| Formula | Space group | System | Functional | Remark | Result | observed |
|---|---|---|---|---|---|---|
| TiKO$_3$ | C2/m | - | PBEsol | - | θ$_D$ from elastic constants 543.7 K | - |
| fcc La | Fm$\bar{3}$m | - | PBEsol | - | electronic density of states near the Fermi level (within about 0.4 eV) 1.640 states/eV per atom | - |
| InBiS$_3$ | P2$_1$/m | biaxial ε$_∥$ = -0.8%, (010) plane | r2SCAN | without LO-TO splitting | highest-frequency Γ mode without LO–TO splitting 313 cm⁻¹ | - |
| V$_2$MgS$_2$O$_4$ | C2/m | - | PBEsol | - | formation energy per atom -1.9 eV atom⁻¹ | - |
| K$_2$RbBr$_3$ | P$\bar{3}$m1 | - | mBEEF | - | calculated VBM–CBM gap 5.3 eV | - |
| MoCs$_2$O$_2$S$_2$ | C2/c | biaxial ε$_∥$ = -1.2%, (001) plane | r2SCAN | - | length of lattice vector a 11.83 Å; b lattice parameter 7.639 Å; cell length c 10.16 Å; crystallographic density D$_x$ 3.796 g/cm3; average nearest-neighbor distance 2.260 Å; minimum first-shell coordination distance d$_{min}$ of Cs 3.067 Å | - |
| InNbHfC | P$\bar{3}$m1 | - | SevenNet-l3i5 (machine-learned potential) | without LO-TO splitting | highest-frequency Γ mode without LO–TO splitting 542 cm⁻¹ | - |
| Nb$_5$TaC$_6$ | P$\bar{6}$ | - | LDA | - | electronic density of states near the Fermi level (within about 0.4 eV) 0.549 states/eV per atom | - |
| Mg$_4$CsP$_3$ | P4/mmm | - | vdW-DF3-opt1 | - | formation energy per atom -0.7 eV atom⁻¹ | - |
| HgInCl | F-43m | - | LDA | - | formation energy per atom -0.5 eV atom⁻¹ | - |
| CsRbMgCdP2 | Pmm2 | - | r2SCAN | - | average electronic part of the relative permittivity 6.486; direction-averaged n(0) 2.547 | - |
| Zn$_2$Cd$_3$SeS$_3$Te | Cm | - | optB88-vdW | doubtful: it includes the strain energy of another functional's geometry | ΔE$_{mix}$ vs. Imm2 Cd$_3$Zn$_2$Se$_4$Te and Imm2 Cd$_3$Zn$_2$S$_4$Te 0.984 meV per atom | - |
| Tl$_2$TeCl$_2$Br$_4$ | I4/m | - | HSE06 | without LO-TO splitting | highest-frequency Γ mode without LO–TO splitting 265 cm⁻¹ | - |
| AlTlPAs | Cc | - | MACE-MPA-0 (machine-learned potential) | - | formation energy per atom -0.2 eV atom⁻¹ | - |
| zinc-blende GaAs | F-43m | +1.5% shear strain between [110] and [001] | Tersoff (force field) | - | strain energy E$_s$ 0.621 meV per atom; shearing stress 0.588 GPa | - |
| AuCrZr$_2$ | Fm$\bar{3}$m | keeping the Zr$_2$MoAu lattice | PBEsol | - | electronic density of states near the Fermi level (within about 0.2 eV) 1.054 states/eV per atom; average electron speed at the Fermi level 2.775 10⁵ m/s; maximum site-projected spin moment 0.000 μ_B | - |
| LuLaO$_3$ | Pmn2$_1$ | - | PBEsol | - | formation energy per atom -3.4 eV atom⁻¹ | - |
| SnLiAs | R$\bar{3}$m | - | HSE06 | doubtful: it includes the strain energy of another functional's geometry | formation energy per atom -0.4 eV atom⁻¹ | - |
| InCuRu | P4/nmm | - | PET-MAD-S 1.6 (machine-learned potential) | - | lowest zone-centre optic mode frequency (negative when imaginary) 69.00 cm⁻¹ | - |
| Sn$_3$ScLu$_2$O$_6$ | C2/m | - | HSE06 | - | calculated VBM–CBM gap 0.0 eV | - |
| RhNaTe$_2$ | P$\bar{3}$m1 | - | PBEsol | - | c$_{44}$ 20.29 GPa; ν$_H$ 0.278; polycrystalline longitudinal elastic wave velocity v$_l$ 3.526 km s⁻¹; transverse elastic wave velocity in the polycrystal 1.954 km s⁻¹; θ$_D$ from elastic constants 222.3 K | - |
| cubic perovskite SrSiO$_3$ | - | ε_[110] = -1.6%, uniaxial | r2SCAN | - | crystallographic density D$_x$ 5.586 g/cm3; average nearest-neighbor distance 1.968 Å; minimum first-shell coordination distance d$_{min}$ of Sr 2.548 Å; longest center-to-vertex distance in the Sr coordination polyhedron 2.589 Å; mean lateral strain ε$_{lat}$ 0.334 % | unstrained SrSiO3 (monoclinic, C2/c): density 3.65 g/cm³ |
| K$_2$H$_2$S | C2/c | - | r2SCAN+SOC | - | atomic volume 21 Å^3/atom | - |
| MgCdSe2 | Cm | - | HSE06 | - | calculated VBM–CBM gap 2.4 eV | - |